First-principles data

Crystal & Case & Theory & Remark & Infrared intensity lost (per cell, as that of one line of the same height) [km/mol] \\
\hline
α-cristobalite SiO2(101) with 4.9 single silanols per nm² & loss peak (mostly the O-H stretch of hydrogen-bonded OH bonded to Si) in the infrared difference spectrum (after less before, reacting groups only, field normal to the surface, 20 cm-1 line width) of the step O-HfCl2(OH)* + H2O → O-HfCl(OH)2* + HCl (earlier: HfCl4 binds at O-H and loses Cl as HCl, then H2O replaces the grafted group's Cl with OH, releasing HCl), 1.6 nm² cell & r2SCAN+rVV10 & not checked against measurements; the product may have lower forms & 270 \\